DFT results

Compound & Space group & System & Method & Remark & Surface formation energy [J/m²] \\
\hline
Fe8 Mn1 Ta3 & R3m & (01$\bar{1}$2) slab & r2SCAN & - & 2.80 \\
Co8 Ta1 Zr3 & R3m & (01$\bar{1}$5) slab & r2SCAN & - & 2.42 \\
OsAl & Pm-3m & (110) surface & PBEsol & - & 2.70 \\
TlMn2Cl6 & P-31m & (11-22) surface & r²SCAN+U+rVV10 & perhaps lowered by a distortion & 0.33 \\
CaBiTaO5 & Pbca & (032) surface & r2SCAN & - & 0.85 \\
Al2 Ba1 In2 & I4/mmm & (112) slab & r2SCAN & - & 0.66 \\
Br4 Cs1 Ga1 & Pnma & (102) slab & r2SCAN & - & 0.08 \\
Pb1 Pr2 Se4 & I$\bar{4}$2d & (211) slab & r2SCAN & - & 0.55 \\
Al1 Co6 Sc12 & Im$\bar{3}$ & (211) slab & r2SCAN & - & 1.56 \\
La1 Ni1 Si2 & Cmcm & (110) slab, spin-restricted & r2SCAN & - & 1.35 \\
S4 Sc4 Se1 & C2/m & (31$\bar{2}$) slab & r2SCAN & - & 0.55 \\
P1 Rh1 Sr1 & P2$_{1}$3 & (520) slab & r2SCAN & - & 1.15 \\
NaVO2(SeO4)·H2O & P21/c & (001) surface & r2SCAN & - & 0.24 \\
hexagonal BaAl$_{2}$O$_{4}$ & P6$_{3}$ & (0001) slab & r²SCAN+rVV10 & - & 1.34 \\
As2 Ni3 O8 & Cmce & (120) slab & r²SCAN+U+rVV10 & - & 1.49 \\
ordered In$_{0.5}$Ga$_{1.5}$O$_{3}$ & Cm & (40$\bar{1}$) slab & r2SCAN & - & 1.00 \\